We ran r2SCAN+rVV10 on the reaction O-H* + MoO2Cl2 → O-MoO2Cl* + HCl at a full inhibitor layer of butyltrihydroxysilane (bound by Si(nBu)(OH)3 + OH* → SiC4H11O3* + H2O; 3.6 per nm²), less one molecule per cell, on amorphous Al2O3 with 7.2 OH per nm² (1.11 nm² cell) (remark: an unconfirmed saddle; one patch of a glass that a learned potential made; the slab has a lower form) and found that its reacting H–Cl bond distance at the saddle point is 1.87 Å, its reacting Mo–O bond distance at the saddle point is 3.14 Å, its reacting O–H bond distance at the saddle point is 1.01 Å and its reacting Mo–Cl bond distance at the saddle point is 3.54 Å.

When the reaction O-H* + MoCl5 → O-MoCl4* + HCl at a full inhibitor layer of pivalic acid (bound by tBuCOOH + OH* → C5H9O2* + H2O; 2.8 per nm²) on amorphous SiO2 with 4.1×10¹⁴ OH/cm² (1.45 nm² surface unit cell) is calculated with r2SCAN+rVV10 (remark: one patch of a glass that a learned potential made; the slab has a lower form), the reacting H–Cl bond distance at the saddle point is 1.34 Å, the reacting Mo–O bond distance at the saddle point is 2.03 Å, the reacting O–H bond distance at the saddle point is 1.56 Å and the reacting Mo–Cl bond distance at the saddle point is 2.61 Å.